Calculated properties

1. unsupported (001) nanosheet comprising 8 cationic layers of m-ZrO2 (P21/c), exchange of one O for 2 F on both faces, 2 per face per 27 Å² cell: r²SCAN+rVV10 (remark: not checked against measurements) mean QTAIM charge of the cations in cation plane 1 from the surface (top and bottom averaged) 2.77 e, mean QTAIM charge of the cations in cation plane 2 from the surface (top and bottom averaged) 2.67 e, mean QTAIM charge of the cations in cation plane 3 from the surface (top and bottom averaged) 2.67 e, mean QTAIM charge of the cations in cation plane 4 from the surface (top and bottom averaged) 2.67 e
2. unsupported 6-cation-layer (111) slab cleaved from ferroelectric o-HfO2 (Pca21), polar axis along c, 1×2 cell, OH⁻ added to the positive face and H⁺ to the negative face, 2 of each per 90 Å² cell: r²SCAN+rVV10 (remark: not checked against measurements) average Bader charge on the cations of cation plane 1, counting from the surface with positive polarization charge 2.65 e, average Bader charge on the cations of cation plane 2, counting from the surface with positive polarization charge 2.66 e, average Bader charge on the cations of cation plane 3, counting from the surface with positive polarization charge 2.67 e, average Bader charge on the cations of cation plane 4, counting from the surface with positive polarization charge 2.66 e, average Bader charge on the cations of cation plane 5, counting from the surface with positive polarization charge 2.67 e, average Bader charge on the cations of cation plane 6, counting from the surface with positive polarization charge 2.64 e
3. unsupported 8-cation-layer (110) slab cleaved from ferroelectric o-Hf0.5Zr0.5O2 (Pca21), spontaneous polarization along c, Hf/Zr/Hf/Zr plane sequence, top and bottom surfaces each with 3 H2O added per 37 Å²: r²SCAN+rVV10 (remark: not checked against measurements) mean QTAIM charge of the cations in cation plane 1 from the surface (top and bottom averaged) 2.69 e, mean QTAIM charge of the cations in cation plane 2 from the surface (top and bottom averaged) 2.67 e, mean QTAIM charge of the cations in cation plane 3 from the surface (top and bottom averaged) 2.68 e, mean QTAIM charge of the cations in cation plane 4 from the surface (top and bottom averaged) 2.67 e